Simulation summary

Crystal & Space group & System & Functional & Remark & Result \\
\hline
bare β-Si3N4(0001) & - & surface N atom (bonded to 2 Si, and to Ga of the adsorbate; 0.3 Å below the adsorbate-free surface's top heavy atom; one of 3 alike) beside reacted GaEt3 (split into C2H5Ga (on N) and 2 × C2H5 (on Si)), coverage 0.67 per nm² & HSE06 ΔSCF on r²SCAN+rVV10 geometries & its lab check passed, but had no case like this; the surface is metastable, as it has a lower form; other products may be lower & E$_{B}$(N 1s) (adsorbate-free surface E$_{vac}$ = 0, calibrated to one experimental line) 402.27 eV; ΔE$_{B}$(N 1s) relative to the substrate line -0.39 eV \\
alpha-Al2O3 & R-3c & Si on Al's site next to Y on Al's site, in its lowest form at each charge & DD-r²SCAN & not checked against measurements & charge-state transition level (+/-) referenced to the VBM 8.02 eV; pressure coefficient of ε(+1/-1) − E$_{V}$ 43 meV/GPa; pressure dependence of the (+1/-1) level depth below E$_{C}$, d(E$_{C}$ − E$_{T}$)/dP 7 meV/GPa \\
the gas-phase protolysis NiHCl + H2 → NiH2 + HCl & - & - & collision-limit rate theory on ωB97M-V//ωB97X-D3(BJ) & this method missed its lab check on rates; no saddle was found, and the real rate may be far lower; a ground state's spin is unsure; one step's saddle wasn't found in DFT & upper-bound log₁₀[k$_{∞}$(100 °C)/(cm³ molec⁻¹ s⁻¹)] -27.6; upper-bound log₁₀[k$_{∞}$(200 °C)/(cm³ molec⁻¹ s⁻¹)] -23.6; upper-bound log₁₀[k$_{∞}$(300 °C)/(cm³ molec⁻¹ s⁻¹)] -21.0; upper-bound log₁₀[k$_{∞}$(400 °C)/(cm³ molec⁻¹ s⁻¹)] -19.2 \\
Ta & Im-3m & Cu on Ta's site at the 1/2⟨111⟩ 71° mixed dislocation, Burgers vector 1/2⟨111⟩, line along ⟨111⟩, glide plane (110), one defect per 8.5 Å of line & PBEsol & - & Cu nearest-neighbour distance at the dislocation core 2.52 Å; net charge of Cu at the dislocation core from Löwdin population analysis 0.70 e; separation between the most favourable binding site and the centre of the dislocation core 1.5 Å; ΔV/V (Voronoi) of its most favorable site in the clean core -4.4 % \\
Ir-for-Al substitution at the coincidence-site-lattice interface of IrAl(110) with O-terminated α-quartz SiO$_{2}$(0001) & - & one antisite in an interface area of 1.27 nm², surface-cell ratio 10:6, relative rotation 0°, mismatch accommodated in SiO$_{2}$ (1.4%, -0.6%) & RPBE & not checked against measurements; an idealized interface, with no sites tried inside the SiO2; the partner has distorted & minimum segregation energy over all sites, relative to a substitutional site in bulk IrAl (negative if bound) -0.70 eV \\
parallel-stacked bilayer MoS$_{2}$ along the AbA BcB → AbA CaC sliding path & - & +4% equibiaxial strain, bottom-up stacking notation, uppercase anions & optB86b-vdW & not checked against measurements; this method probably binds layers somewhat too strongly & binding energy between the layers 24.60 meV Å⁻²; energy barrier for interlayer sliding 18.04 meV per unit cell; sliding energy barrier per unit area 1.927 meV Å⁻² \\
the reaction Si2H6* → SiH3SiH2* + H* on Si-terminated tetragonal MoSi2(112) precovered with 4.8 Cl per nm² & - & 1.24 nm² cell & optB88-vdW//rev-vdW-DF2 & the same calculation in rev-vdW-DF2 missed its lab check on clean surfaces' barriers; the surface itself rearranges; the layer rearranges into a higher form than its reference, and a lower one may exist; any barrier to entering the layer is left out; only an estimate, as no saddle converged & transition-state energy referenced to the vapor-phase reactant 0.02 eV \\
H2 adsorbed on bare Ni(111) & - & coverage 1.20 per nm², intact & RPBE & the same calculation in r2SCAN+rVV10 missed its lab check; partly dissociated, with a bond stretched by over 18%; at best metastable, as a reacted form is lower in r2SCAN+rVV10 & adsorption energy, negative when adsorption is favourable -0.03 eV \\
Ta migration along the Σ9 (114)[1$\bar{1}$0] symmetric tilt GB of bcc Mo & - & - & RPBE & the same calculation in r2SCAN missed its lab check & migration energy of the Ta–vacancy pair on Mo sites along [1$\bar{1}$0] 2.01 eV; migration energy of the Ta–vacancy pair on Mo sites along [22$\bar{1}$] 2.06 eV; activation energy for migration of the Ta interstitial or interstitialcy along [22$\bar{1}$] 2.09 eV \\
tungsten silicide & #139 & free-standing [100] NW (diameter 2.04 nm), 78 atoms/cell, cell formula W$_{26}$Si$_{52}$, 300 K, I ∥ wire axis & PBEsol on rescaled r²SCAN geometries & not checked against measurements; functionals differ widely on its moments; its moments gain little, and may vanish with more k-points & Sharvin conductance at a Fermi-level offset of -0.2 eV 16.0 G₀; Sharvin conductance at a Fermi-level offset of -0.1 eV 15.3 G₀; Sharvin conductance at a Fermi-level offset of +0.1 eV 12.4 G₀; Sharvin conductance at a Fermi-level offset of +0.2 eV 11.2 G₀ \\
NH$_{2}$ on the clean SrO-terminated tetragonal SrTiO$_{3}$(001) surface & - & molecular adsorption, coverage 0.83 nm⁻² & rev-vdW-DF2//r²SCAN+rVV10 & not checked against measurements; the real surface's reconstruction is left out & adsorption energy, negative when adsorption is favourable -0.83 eV \\
titanium diboride & #191 & bismuth impurity atoms dissolved, chemical-potential range limited by precipitation of the pure elements or by vacancies forming spontaneously, without other compounds as competing phases & RPBE on r²SCAN geometries & the same calculation in r2SCAN missed its lab check; may not be converged with the cell's size; this route is in doubt & equilibrium E$_{a}$ for Ti-vacancy-assisted diffusion from the ground-state site, Ti-rich 9.57 eV; equilibrium activation energy for diffusion by the Ti vacancy mechanism, relative to its most stable site (B-rich limit) 6.47 eV \\
molybdenum mononitride & #62 & helium interstitial (He$_{i}$), He dissolved from He gas into its most stable position, adjacent to 4 N and 3 Mo & r2SCAN & not checked against measurements; the defect's cell may have distorted, which slightly raises its energy & energy of solution ΔE$_{sol}$ (ZPE not included) 4.19 eV; ZPE-corrected solution energy 4.35 eV \\
Si$_{3}$H$_{8}$* → SiH$_{3}$SiH$_{2}$* + SiH$_{3}$* on F-precovered, Si-terminated Mo$_{3}$Si(110) (14.8 F/nm²) & - & 1.35 nm² surface supercell & r²SCAN+rVV10//rev-vdW-DF2 & the same calculation in rev-vdW-DF2 missed its lab check on clean surfaces' barriers; the layer has a lower arrangement that the search missed; the surface itself rearranges; counts from the reactant's rearranged layer; the top may be too high, as its layer is in a higher form than the reactant's; may include a further rebuilding of the surface; the barrier may be too low, as DFT didn't follow the whole path; an earlier saddle may be higher & transition-state energy referenced to the vapor-phase reactant 2.56 eV \\
amorphous InGaZnO4 with 6.9 OH per nm² & - & band of the umbrella of CH3 bonded to C (one mode per cell) at the reacting site after the step O-H* + ZnEt2 → O-ZnEt* + C2H6, 1.2 nm² cell & rev-vdW-DF2 & such values missed their lab check in r2SCAN+rVV10; one small patch, and a learned potential made the glass; the product may have lower forms & band position (harmonic approximation) 1356 cm-1 \\
amorphous In-Ga-Zn oxide (In:Ga:Zn = 5:1:6) & - & In atom (with a share of the trapped electrons; neighbours O at 2.15, 2.17, 2.24 and 2.49 Å; nearest metal Zn at 2.72 Å; 3.1 Å from the defect) at interstitial H (charge -1; as a hydroxyl; nearest metals Zn at 2.4 Å, Zn at 2.4 Å, In at 2.6 Å, In at 2.7 Å and Ga at 3.1 Å) & r2SCAN & a learned potential made the glass; it may ionize in a larger cell; metals trap two of the electrons, and in HSE06 such forms are almost never as stable as charge +1 & additional s electron count in the atom's sphere compared with its defect-free value 0.16 \\